Simulation summary

Formula & Space group & Method & Result \\
\hline
GeRu$_{3}$ & P6$_{3}$/mmc, no. 194 & r2SCAN & max. atomic moment 0.66 μB; saturation magnetization 0.44 T; magnitude of the spin polarisation of the Fermi-level density of states 30 %; magnetic energy difference ΔE = E$_{other}$ − E$_{FM}$ (lowest-energy other order) 27 meV per magnetic atom \\
B$_{2}$CV$_{2}$ & R-3m, no. 166 & r2SCAN & max. atomic moment 0.39 μB; saturation magnetization 0.00 T; magnitude of the spin polarisation of the Fermi-level density of states 0.00 %; magnetic energy difference ΔE = E$_{other}$ − E$_{FM}$ (lowest-energy other order) -6 meV per magnetic atom \\
Ba$_{5}$Cr$_{2}$O$_{7}$ & Immm, no. 71 & r2SCAN & max. atomic moment 2.79 μB; saturation magnetization 0.00 T; magnetic energy difference ΔE = E$_{other}$ − E$_{FM}$ (lowest-energy other order) -158 meV per magnetic atom \\
Ba4Ir3O12 & R-3m & r2SCAN & max. atomic moment 0.82 μB; saturation magnetization 0.00 T; magnetic energy difference ΔE = E$_{other}$ − E$_{FM}$ (lowest-energy other order) -33 meV per magnetic atom \\